DFT results

DFT (r2SCAN) run on MgSn(BO3)2 (R-3), self-trapped electron finished: energy gain upon self-trapping = 0.64 eV, depth of the level below the bottom of the conduction band = 2.19 eV, lattice distortion energy = 1.55 eV, hopping barrier = 0.53 eV
r²SCAN+rVV10 run on TlBiS2 (R-3m, no. 166), self-trapped hole (remark: no self-trapped carrier was found) finished: energy gain upon self-trapping = 0.00 eV
DFT (r2SCAN) run on LiSi2N3 (Cmc2_1, no. 36), self-trapped hole finished: energy gain upon self-trapping = 0.36 eV, trap level above the valence band edge = 1.28 eV, lattice distortion energy = 0.92 eV, hopping barrier = 0.22 eV
DFT (r2SCAN) run on KS2O3 (Cc, no. 9), self-trapped hole finished: energy gain upon self-trapping = 0.98 eV, trap level above the valence band edge = 2.16 eV, lattice distortion energy = 1.18 eV, hopping barrier = 0.38 eV
DFT (r2SCAN) run on Cu2Ga2TeS3 (C2, no. 5), self-trapped electron (remark: no self-trapped carrier was found) finished: energy gain upon self-trapping = 0.00 eV
DFT (r2SCAN) run on Y6MoO12 (R-3, no. 148), self-trapped hole finished: energy gain upon self-trapping = 0.74 eV, trap level above the valence band edge = 1.93 eV, lattice distortion energy = 1.19 eV
DFT (r2SCAN) run on Ba2LaBiO6 (C2/m, no. 12), self-trapped hole finished: energy gain upon self-trapping = 0.56 eV, trap level above the valence band edge = 1.76 eV, lattice distortion energy = 1.20 eV
DFT (r2SCAN) run on inverse spinel Zn2SnO4 (P4_122, no. 91), self-trapped electron (remark: no self-trapped carrier was found) finished: energy gain upon self-trapping = 0.00 eV
DFT (r2SCAN) run on CdGaAsS (R3m, no. 160), self-trapped electron (remark: no self-trapped carrier was found) finished: energy gain upon self-trapping = 0.00 eV
r²SCAN+rVV10 run on SnF4 (I4/mmm, no. 139), self-trapped hole finished: energy gain upon self-trapping = 1.52 eV, trap level above the valence band edge = 3.77 eV, lattice distortion energy = 2.25 eV, hopping barrier = 0.09 eV
r²SCAN+rVV10 run on Rb2PtCl6 (Fm-3m), self-trapped electron finished: energy gain upon self-trapping = 0.26 eV, depth of the level below the bottom of the conduction band = 1.16 eV, lattice distortion energy = 0.90 eV
DFT (r2SCAN) run on RhSbS3 (Pnma, no. 62), self-trapped hole (remark: no self-trapped carrier was found) finished: energy gain upon self-trapping = 0.00 eV
DFT (r2SCAN) run on Sr6Pd5O15 (C2, no. 5), self-trapped hole finished: energy gain upon self-trapping = 0.47 eV, trap level above the valence band edge = 1.06 eV, lattice distortion energy = 0.59 eV
DFT (r2SCAN) run on BaBPO5 (P3221), self-trapped hole finished: energy gain upon self-trapping = 0.75 eV, trap level above the valence band edge = 2.08 eV, lattice distortion energy = 1.33 eV
DFT (r2SCAN) run on double perovskite Sr2CaWO6 (P2_1/c, no. 14), self-trapped hole finished: energy gain upon self-trapping = 0.88 eV, trap level above the valence band edge = 2.21 eV, lattice distortion energy = 1.33 eV, hopping barrier = 0.39 eV
DFT (r2SCAN) run on LiTaF6 (R-3, no. 148), self-trapped electron finished: energy gain upon self-trapping = 1.37 eV, depth of the level below the bottom of the conduction band = 2.86 eV, lattice distortion energy = 1.49 eV, hopping barrier = 0.47 eV
DFT (r2SCAN) run on Hf3N4 (C2/m, no. 12), self-trapped electron (remark: no self-trapped carrier was found) finished: energy gain upon self-trapping = 0.00 eV
r²SCAN+rVV10 run on CsLiHgTe2 (I-4m2, no. 119), self-trapped electron (remark: no self-trapped carrier was found) finished: energy gain upon self-trapping = 0.00 eV
DFT (r2SCAN) run on Hf3SnO8 (P2, no. 3), self-trapped hole finished: energy gain upon self-trapping = 0.74 eV, trap level above the valence band edge = 1.98 eV, lattice distortion energy = 1.24 eV, hopping barrier = 0.39 eV
DFT (r2SCAN) run on CuZn2GaS4 (I-42m), self-trapped electron (remark: no self-trapped carrier was found) finished: energy gain upon self-trapping = 0.00 eV
DFT (r2SCAN) run on rock-salt CaS (Fm-3m, no. 225), self-trapped electron (remark: no self-trapped carrier was found) finished: energy gain upon self-trapping = 0.00 eV
r²SCAN+rVV10 run on HgCdS2 (Pmn2_1, no. 31), self-trapped hole (remark: no self-trapped carrier was found) finished: energy gain upon self-trapping = 0.00 eV
DFT (r2SCAN) run on YPS (Pnma, no. 62), self-trapped electron (remark: no self-trapped carrier was found) finished: energy gain upon self-trapping = 0.00 eV
DFT (r2SCAN) run on wolframite-type GaTaO4, self-trapped hole finished: energy gain upon self-trapping = 0.68 eV, trap level above the valence band edge = 1.89 eV, lattice distortion energy = 1.21 eV, hopping barrier = 0.16 eV
DFT (r2SCAN) run on Sc6TeO12 (R-3, no. 148), self-trapped electron finished: energy gain upon self-trapping = 1.17 eV, depth of the level below the bottom of the conduction band = 2.59 eV, lattice distortion energy = 1.42 eV
r²SCAN+rVV10 run on C4H12CaO10 (P-1), self-trapped electron finished: energy gain upon self-trapping = 0.97 eV, depth of the level below the bottom of the conduction band = 2.71 eV, lattice distortion energy = 1.74 eV
r²SCAN+rVV10 run on gamma-InSe (R3m, no. 160), self-trapped electron (remark: no self-trapped carrier was found) finished: energy gain upon self-trapping = 0.00 eV
r²SCAN+rVV10 run on MgCdTe2 (Pmc2_1, no. 26), self-trapped electron (remark: no self-trapped carrier was found) finished: energy gain upon self-trapping = 0.00 eV
DFT (r2SCAN) run on α-BaCu2Se2, self-trapped electron (remark: no self-trapped carrier was found) finished: energy gain upon self-trapping = 0.00 eV
r²SCAN+rVV10 run on BiScTe3 (R3m), self-trapped hole (remark: no self-trapped carrier was found) finished: energy gain upon self-trapping = 0.00 eV
DFT (r2SCAN) run on ZnPtF6 (R-3, no. 148), self-trapped hole finished: energy gain upon self-trapping = 0.64 eV, trap level above the valence band edge = 1.53 eV, lattice distortion energy = 0.89 eV, hopping barrier = 0.22 eV
DFT (r2SCAN) run on AgAsTeO6 (P-31c, no. 163), self-trapped electron (remark: no self-trapped carrier was found) finished: energy gain upon self-trapping = 0.00 eV